Calculated properties

With r2SCAN, we obtain for Mg14MoGa intermetallic (Amm2) (remark: doubtful: it includes the strain energy of another functional's geometry) a ΔE_f of 0.10 eV per atom.
Calculations on Ga4 S1 Se2 Te1 (R3m) with LDA (remark: doubtful: it includes the strain energy of another functional's geometry) yield a ΔE_f of -0.51 eV per atom.
Calculations on the hafnium titanium molybdenum nitride Hf2TiMoN4 (P4mm) with PBE yield a ΔE_f of -1.34 eV per atom.
Calculations on CoTiAl (F-43m) with LAK (remark: doubtful: it includes the strain energy of another functional's geometry) yield a ΔE_f of 0.64 eV per atom.
Calculations on O4 Si1 W1 (I-4m2) with PBE yield a ΔE_f of -2.04 eV per atom.
With r2SCAN, we obtain for the tantalum vanadium oxide TaVO5 (Pm) (remark: doubtful: it includes the strain energy of another functional's geometry) a ΔE_f of -2.69 eV per atom.
Calculations on Re1 S1 Te1 (R3m) with PBE+D3(BJ) yield a ΔE_f of -0.12 eV per atom.
Calculations on K1 O6 Sc1 Ta1 Y1 (P4mm) with PBE+D3(BJ) yield a ΔE_f of -3.10 eV per atom.
Calculations on Al1 As4 B3 (Pmm2) with LDA (remark: doubtful: it includes the strain energy of another functional's geometry) yield a ΔE_f of 0.45 eV per atom.
Calculations on Hg5 S3 Se2 (I-4m2) with PBEsol yield a ΔE_f of -0.18 eV per atom.
Calculations on the magnesium tin oxide MgSnO2 (P42mc) with r2SCAN yield a ΔE_f of -1.89 eV per atom.
With PBE, we obtain for wolframite-type ScNbO4 (P2/c) (remark: doubtful: it includes the strain energy of another functional's geometry) a ΔE_f of -2.99 eV per atom.
With r2SCAN, we obtain for YScAl2O6 (I-42m) a ΔE_f of -3.50 eV per atom.
Calculations on the scandium indium nitride ScInN2 (P-3m1) with PET-OMat-S+D3(BJ) (machine-learned potential) yield a ΔE_f of -0.99 eV per atom.
Calculations on C1 Si5 Sn2 (Cmm2) with PET-OMat-S (machine-learned potential) yield a ΔE_f of 0.33 eV per atom.
Calculations on SrPbHf2O6 (P4/mmm) with r2SCAN (remark: doubtful: it includes the strain energy of another functional's geometry) yield a ΔE_f of -3.26 eV per atom.